Simulation summary

According to PBEsol, CdMg3O4 [No. 44] has an average electron effective mass of 0.29 m₀.

At the PET-OMat-S+D3(BJ) (machine-learned potential) level, hafnium titanate (HfTiO4) [No. 109] shows a lowest ω_opt(Γ) (< 0 if imaginary) of 65.53 cm-1.